First-principles data

- yttrium(III) oxide (Y2O3) (space group #60): DFT (LDA) (remark: doubtful: it includes the strain energy of another functional's geometry) energy relative to the Ia-3 phase 60.78 meV atom⁻¹